Computed values

compound  space group  case  method  remark  result
Nb2Co3Cu  R-3m  -  PBEsol+DMFT  -  long-time d-shell moment in the paramagnet (maximum over sites) 0.301 μ_B; largest instantaneous d-shell magnetic moment 1.766 μ_B
Y3LuNi16Cd4  P-43m  -  MACE-MPA-0 (machine-learned potential)  -  bulk elastic modulus 127 GPa
MgTi4N5(010) surface  Immm  film 4.2 angstroms in thickness  HSE  -  density of states within about 0.2 eV of the Fermi energy 0.216 states/eV per atom
BaLa3  P4/mmm  (110) surface, 7.9 Å film  GGA-PBEsol  -  surface formation energy 0.64 J m⁻²
TaSe3  P2_1/m  Pd_Ta center (site 2 of 2), sublattice concentration 1/8  r²SCAN+rVV10  -  substitutional energy 3.35 eV
NbNi2Al3  P4/mmm  V_Nb^0 center, 24-atom supercell  SCAN  -  density of states within about 0.4 eV of the Fermi energy 0.447 states/eV per atom
Cu2SiSe3(100) surface  Cmc2_1  film 5.7 angstroms in thickness  DFT-LDA  -  electron affinity 3.85 eV
Ir5CoAl4  -  (110)-oriented film, ~8 Å thick  HISS  doubtful  work function 4.98 eV
Hf5Ru4In(110) surface  P4/mmm  film 6.7 angstroms in thickness  HSE  doubtful: it includes the strain energy of another functional's geometry  surface formation energy 2.24 J m⁻²
HfSbTe4  C2/m  nanosheet, 1-layer slab  optB86b-vdW  doubtful: it includes the strain energy of another functional's geometry  formation energy -0.29 eV per atom
Ag6ZnSn2  Immm  neutral Zn-on-Ag antisite (11-fold site), 27-atom cell  DFT-LDA  -  density of states within about 0.4 eV of the Fermi energy 0.314 states/eV per atom
Nb4Pt5Sn5  I-4  neutral Sn vacancy (4-fold site), 28-atom cell  GGA-PBEsol  doubtful  net μ_spin per cell 0.323 μ_B; max. atomic spin moment m_s 0.038 μ_B
VBiO3(100) surface  Pnma  film 11.2 angstroms in thickness  r²SCAN  -  mean nearest-neighbour distance 2.010 Å; separation of the film's two opposite outermost atomic planes 10.40 Å; smallest interatomic separation 1.809 Å
MgZnGeSiAs4  I-4  -  GGA-PBEsol  -  electron effective mass m* 0.07 m_e
Hf4Ta4Mn7Ru  P-43m  -  r²SCAN  -  net spin moment 0.09 μ_B/atom
Hf3Zn3N  Fd-3m  Pt substituting for Zn (6-fold site), 1 in 12  PET-MAD-S 1.6 (machine-learned potential)  -  substitutional energy -1.54 eV
IrAs3  Im-3  Ru_Ir center, sublattice concentration 1/8  r²SCAN  -  substitutional energy 0.90 eV
PuNiC2  Amm2  -  PBEsol+SOC  doubtful: the average over energy may be far from the value at the Fermi level itself, and can even change the other way  density of states within about 0.4 eV of the Fermi energy 1.354 states/eV per atom
Sr2CaIn2As4  P-1  In_As^0 center (next to 1 Ca, 3 In and 3 Sr), 36-atom supercell  DD-RSH-CAM+SOC  -  calculated largest energy gap near the Fermi level 0.422 eV; calculated energy separation between the highest filled and lowest empty states 0.422 eV
MgMnBi2S4Br2(100) surface  C2/m  film 12.5 angstroms in thickness  HSE  not the ground state  net spin moment 0.50 μ_B/atom
LaPdAuSn2  P-1  V_La^0 center, 30-atom supercell  HSE  -  density of states within about 0.4 eV of the Fermi energy 0.373 states/eV per atom
CuAsO4  C2/c  Cu_As^0 center, 36-atom supercell  SCAN+rVV10  -  net μ_spin per cell 4 μ_B; max. atomic spin moment m_s 0.843 μ_B
SrLa3Zn2(101) surface  P4/mmm  film 7.2 angstroms in thickness  HSEsol  -  calculated bandgap energy 0.00 eV
PdAgZn2(110) surface  Fm-3m  film 4.3 angstroms in thickness  rev-vdW-DF2  doubtful: it includes the strain energy of another functional's geometry  surface formation energy 1.08 J m⁻²